PBEsol+DMFT run on lanthanum iron aluminum germanide (LaFeAl4Ge2) (R-3m) finished: maximum long-time d-shell magnetic moment in the paramagnetic phase = 0.913 μ_B, largest unscreened (instantaneous) d-shell local moment = 1.792 μ_B, quasiparticle mass renormalisation = 1.959
LDA run on ordered In0.75Ga0.25P0.25Sb0.75 (R3m) finished: E_f = -0.11 eV atom⁻¹
PBEsol run on Rb2MgC2O6 (R-3m) finished: frequency of the lowest Γ-point optical mode (negative values denote imaginary frequencies) = 72.74 1/cm, mean electronic dielectric constant ε∞ = 2.672, orientationally averaged refractive index in the long-wavelength limit = 1.635, optical birefringence (extraordinary minus ordinary) = -0.170
BEEF-vdW run on Hg3STeSe (Cc) finished: volume = 32.5 Å^3/atom
r2SCAN run on RuNbCN (Amm2) finished: density ρ = 8.663 g/cc, average nearest-neighbor distance = 2.102 Å, lattice parameter a = 2.961 Å, unit-cell edge length b = 5.635 Å, unit-cell parameter c = 10.11 Å, average distance from the Nb site to its 6 nearest neighbors = 2.214 Å
r²SCAN+D3(BJ) run on In4AlP4As (Imm2), +1.5% biaxial strain in the (010) plane finished: volume = 25.3 Å^3/atom
r2SCAN run on CrWMo2Pt8 intermetallic (I4/mmm) finished: E_f = -0.32 eV atom⁻¹
LDA run on SiC (P-6m2), +1% uniaxial strain along [11-20], other dimensions held finished: energy relative to the unstrained structure = 2.189 meV atom⁻¹, tension-positive uniaxial stress = 5.376 GPa
MACE-MPA-0 (machine-learned potential) run on Hg2MnZnS2Se2 (P1), (001)-plane biaxial strain: +3%, cell clamped out of plane finished: highest phonon frequency at q = 0 for the cell used in the calculation = 241.7 1/cm, energy relative to the unstrained structure = 14.32 meV atom⁻¹, avg. in-plane stress (+ = tension) = 2.806 GPa
PET-OMAD-S (machine-learned potential) run on Pd4Zn2CdSn intermetallic (P4/mmm) (remark: doubtful: it relaxed to a cell whose proportions differ from the given one's by over 8%) finished: frequency of the lowest Γ-point optical mode (negative values denote imaginary frequencies) = 78.37 1/cm
PBEsol run on sodium thorium antimonide (Na2ThSb2) (P-3m1) finished: average electron effective mass = 0.49 m0
HSE06 run on L21 NbCo2Al, under biaxial strain of -0.8% in the (001) plane finished: calculated band-gap energy = 0.00 eV